Computed values

Task: estimate the r2SCAN molecular dynamics result for one impact of a neutral 25 eV Ar atom on mixed H/Br-terminated Si(111) obtained by exchanging 5.2 H per nm² for Br on the fully H-capped top Si atoms (normal incidence at 0 K, aimed 0.1 Å off the highest Si, the path missing an H 1.5 Å above the top by 0.11 Å and a top-level Si by 0.10 Å, when the force on the projectile is largest) (remark: one trajectory, not a mean).
Answer: force F exerted on the projectile 17.2 eV/Å, projectile–H nearest-neighbor distance 1.27 Å, depth of the projectile relative to the highest host atom (positive below, negative above) -2.23 Å and projectile KE 15.26 eV